Computed values

VASP (PBEsol) gives WS2, doped with 10^20.6 cm⁻³ Ta, grown at 1100 °C with anion share 0.8 and 10^−3.5 bar of hydrogen, annealed at 425 °C (remark: hydrogen from H2 or its compound with the anion, whichever gives it the lower chemical potential) a log10 of the holes per cm³ of 20.60, a log10 of the solubility per cm³ of 20.97 and a supersaturation of -0.303 eV.